Simulation summary

Within HSE, a vacancy on the Si site near the SiO<sub>2</sub>-on-4H-SiC(1-100) interface (1.9 Å inside the 4H-SiC as measured from interface 1, site with 4 bonds to C) (remark: one site in one model; the defect moves or rebonds away from this site; a broken-symmetry spin state; this method missed its lab check) is found to have an effective correlation energy U (negative for negative-U behavior), charge state -1 of -0.20 eV.